Simulation summary

When hexagonal Nb$_{2}$AlB$_{6}$ in P6/mmm is calculated with r2SCAN, the colour CIELAB (L*) is 79, the colour CIELAB (a*) is 1, the colour CIELAB (b*) is 5 and the colour CIELAB (C*) is 5. When hexagonal MgZrCu in P-62m is calculated with r2SCAN, the colour CIELAB (L*) is 80, the colour CIELAB (a*) is 4, the colour CIELAB (b*) is 1 and the colour CIELAB (C*) is 5. When Co2Te3Se in C2/m is calculated with r2SCAN+rVV10, the colour CIELAB (L*) is 78, the colour CIELAB (a*) is -3, the colour CIELAB (b*) is 2 and the colour CIELAB (C*) is 3. When monoclinic Sr$_{2}$NiSb$_{2}$ in C2/m is calculated with r2SCAN+rVV10, the colour CIELAB (L*) is 70, the colour CIELAB (a*) is -1, the colour CIELAB (b*) is 12 and the colour CIELAB (C*) is 12.